{"formula": "tetragonal CaSr2SiO5", "sg": "P4/ncc", "xc": "r2SCAN meta-GGA", "mass density [g cm⁻³]": 4.07, "formation energy with respect to competing phases [meV/atom]": 52, "cohesive energy (E_coh) [eV atom⁻¹]": 5.95}